First-principles data

Compound & System & Functional & Remark & Result \\
\hline
SiHCl$_3$* → SiHCl$_2$* + Cl* on Co/Si-terminated CoSi(100) with 1.9 EtCp/nm² preadsorbed & 1.56 nm² cell & harmonic transition-state theory on r2SCAN+rVV10//rev-vdW-DF2 & the same calculation in rev-vdW-DF2 missed its lab check on clean surfaces' barriers; it may split as it lands; DFT didn't follow the whole path; the slab's lower magnetic state isn't used & log10 of the forward rate constant in s⁻¹ (200 °C) 9.8; log10 of the forward rate constant in s⁻¹ (300 °C) 10.2; log10 of the forward rate constant in s⁻¹ (400 °C) 10.6 \\
reaction Hf(MeCp)* → Hf* + (MeCp)* on Si-terminated HfSi(210) (axes b < c < a) & - & harmonic transition-state theory on RPBE//rev-vdW-DF2 & a much lower path may exist & log10 of the forward rate constant in s⁻¹ (200 °C) -10.4; log10 of the forward rate constant in s⁻¹ (300 °C) -6.3; log10 of the forward rate constant in s⁻¹ (400 °C) -3.5; log10 of the backward rate constant in s⁻¹ (300 °C, per site at unit coverages) 9.7 \\
*SiClI → *SiI + *Cl on Mo$_5$Si$_3$(110) (Si-terminated) & - & harmonic transition-state theory on optB88-vdW//rev-vdW-DF2 & the same calculation in rev-vdW-DF2 missed its lab check on barriers & log10 of the forward rate constant in s⁻¹ (200 °C) 4.4; log10 of the forward rate constant in s⁻¹ (300 °C) 5.8; log10 of the forward rate constant in s⁻¹ (400 °C) 6.8; log10 of the backward rate constant in s⁻¹ (300 °C, per site at unit coverages) 3.1 \\
reaction C2H2* → 2 CH* on Al/Cu-terminated η2-CuAl(001) (axes b < c < a) & - & harmonic transition-state theory on optB88-vdW//rev-vdW-DF2 & the same calculation in rev-vdW-DF2 missed its lab check on barriers & log10 of the forward rate constant in s⁻¹ (200 °C) -10.4; log10 of the forward rate constant in s⁻¹ (300 °C) -6.4; log10 of the forward rate constant in s⁻¹ (400 °C) -3.5; log10 of the backward rate constant in s⁻¹ (300 °C, per site at unit coverages) -3.5; log10 of the reaction probability per collision from the gas (300 °C) -4.4 \\